Computed values

crystal, case, functional, remark, result
Si dangling bond (backed by two C and one N) with an added F near the nitrided SiO₂/4H-SiC(112̄0) interface, d = 0.7 Å into 4H-SiC from interface 2, HSE06, "one site in one model; the site was built around H, so may be tight; a lower structure may be missing; not checked against measurements", energy required to remove the F atom to a free neutral atom at fixed defect charge 0 6.47 eV; energy gained on binding a free F atom with the Fermi level at the top of the 4H-SiC valence band 5.06 eV; binding energy relative to an isolated F atom with the Fermi level at midgap of 4H-SiC (positive = bound) 6.47 eV; binding energy relative to an isolated F atom with the Fermi level at the conduction band minimum of 4H-SiC (positive = bound) 6.10 eV
WO₂Cl₂ adsorbed on Si-terminated tetragonal WSi₂(112) precovered with 4.0 N(CH₃)₂ per nm², lateral cell area: 1.24 nm², RPBE//rev-vdW-DF2, "the same calculation in rev-vdW-DF2 missed its lab check on clean surfaces; the surface itself rearranges; the layer rearranges into a higher form than its reference, and a lower one may exist", adsorption energy E_ads (negative = bound) 1.39 eV
surface reaction SiH₂I₂(ad) → SiHI₂(ad) + H(ad) on the Si termination of C54-TiSi₂(111) in the presence of 15.4 preadsorbed F atoms per nm², lateral cell area: 1.36 nm², r²SCAN+rVV10//rev-vdW-DF2, "the same calculation in rev-vdW-DF2 missed its lab check on clean surfaces' barriers; the layer has a lower arrangement that the search missed; the surface itself rearranges; counts from the reactant's rearranged layer; the top may be too high, as its layer is in a higher form than the reactant's; may include a further rebuilding of the surface", transition-state energy referenced to the vapour-phase reactant 0.81 eV
AlN, "(Ga_{Al} + Zr_{Al}) complex, charge 0, spin 1/2, about Cs symmetry, nucleus: Al with 4 N at 1.85 to 1.90 Å, 3.21 Å from the atom with the most spin, mean of 2 alike", r²SCAN on HSE06 geometries, -, N↑ − N↓ in the atom's Voronoi cell 0.007 electrons
ZnTe, "F_{Te}, relaxed off-site F configuration, +1 charge state", HSE06, -, d(F–Zn) for the 2 closest Zn neighboring F or its starting site 2.02 Å; F–Zn stretching force constant for the 2 nearest Zn atoms among the neighbors of F and of its initial site 3.2 eV/Å²; F–Zn distance (3rd to 4th nearest Zn among the neighbors of F and of its initial site) 3.86 Å; F–Zn bond-stretching force constant (3rd to 4th closest Zn atoms among the neighbours of F and of its original site) -0.2 eV/Å²
a-InGaZnO (In:Ga:Zn = 2:1:2), "O atom (bonded to 2 In and 1 Ga; 3.10 Å from the defect) at an O vacancy holding two H (charge +2; as one H on metal and a hydroxyl; the missing O was bonded to 1 In, 1 Ga and 1 Zn; nearest metals Ga at 1.7 Å, In at 2.3 Å, Zn at 2.4 Å, In at 3.3 Å and Zn at 3.4 Å)", LAK on r²SCAN geometries, such values missed their lab check; a learned potential made the glass, C_Q(¹⁷O) 4.78 MHz
"reactant complex (RC) for HfI₄ + CH₃CH(CH₃)OH → Hf(CH₃CH(CH₃)O)I3 + HI (protolysis, gas phase)", spin singlet, PBE0-D3(BJ)//ωB97X-D3(BJ), not checked against measurements, 298 K enthalpy referenced to the isolated reactants -81.7 kJ/mol
InAs (F-43m) with Pb on 1.56% of the In sites (2.8×10²⁰ cm⁻³), "periodic array of neutral dopants, at the undoped r2SCAN+rVV10 lattice, no spin-orbit coupling", TASK on r²SCAN geometries, "not checked against measurements; dopant states pin the Fermi level, so the carrier count is an estimate", "band velocity relative to the undoped band's (corrected for the array's band folding, conduction band, at the level that 0.5 electrons per dopant would reach) 0.94; spectral weight kept by the unfolded band (conduction band, at the level that 0.5 electrons per dopant would reach) 80 %; share of the band on Pb (conduction band, at the level that 0.5 electrons per dopant would reach) 1.8 %; share of the band on the replaced atom before doping (conduction band, at the level that 0.5 electrons per dopant would reach) 0.7 %"
SiI₂ adsorbate on a Mo/Si-terminated (110) slab of tetragonal MoSi₂, -, r²SCAN+rVV10//rev-vdW-DF2, "the same calculation in rev-vdW-DF2 missed its lab check; some starts fell apart, so it may be short-lived", "adsorption energy E_ads (negative = bound) -3.48 eV; energy of formation from HI(g), SiH₄(g) and H₂(g) -3.29 eV"
amorphous In-Ga-Zn oxide (In:Ga:Zn = 1:2:1), "O atom (neighbours Ga at 1.86 Å (which has 4 O), Ga at 1.88 Å (4 O), Zn at 1.90 Å (3 O); 2.85 Å from the defect) at an O vacancy (charge +2; the missing O was bonded to 1 In, 1 Ga and 2 Zn; nearest metals Ga at 2.5 Å, In at 2.6 Å, Zn at 2.6 Å, Zn at 3.4 Å and Ga at 3.5 Å), 1 eV broadening, energy scale calibrated to ZnO's measured peak", r²SCAN with a full core hole, not checked against measurements; a learned potential made the glass, "σ_peak (O K-edge absorption, 1st of 2 peaks) 1.20 Mb; cross section at the 2nd of 2 maxima in the O K-edge NEXAFS 0.85 Mb"
GaAs, "Ta_{Ga}, charge +1, spin 1/2, about D2d symmetry, nucleus: As with 4 Ga at 2.45 to 2.46 Å, 4.73 Å from the atom with the most spin, mean of 4 alike", HSE06, the isotropic part lacks core polarization; in a test radical the isotropic part was over 25% off the all-electron value, ⁷⁵As isotropic hyperfine coupling constant a_iso -0.94 MHz; axial component T of the As-75 hyperfine tensor (A∥ = a_iso + 2T) 1.42 MHz
the product complex of the gas-phase ligand exchange WH3F3 + AlH3 → WH4F2 + AlH2F, singlet, ωB97X-D3(BJ), -, "entropy with respect to the infinitely separated reactants (298 K, 1 bar) -149.6 J/(mol K); internuclear distance R(W–Al) of the additional bond between the two reactant fragments 2.90 Å; Mayer bond order of the additional W–Al bond between the two reactants 0.23; internuclear distance R(W–H) of the additional bond between the two reactant fragments 1.76 Å; Mayer bond order of the additional W–H bond between the two reactants 0.62; internuclear distance R(F–Al) of the additional bond between the two reactant fragments 1.72 Å"